Simulation summary

HSE06 run on V_O + 2 H near the a-HfO2/a-SiO2 interface, 0.8 Å into the amorphous SiO2 from interface 1 (remark: one site in one model; this method missed its lab check) finished: (+2/0) charge transition level above the a-HfO2 VBM = 3.02 eV
r2SCAN run on an O vacancy near the interface of amorphous HfO2 on amorphous Al2O3, 5.0 Å into the amorphous Al2O3 from interface 1 (remark: one site in one model; includes a wider rearrangement of the stack; a lower state of another sort isn't counted; an unsure charge correction; a lower structure may be missing; the same calculation in HSE06 missed its lab check) finished: (+2/0) charge transition level above the a-HfO2 VBM = 2.75 eV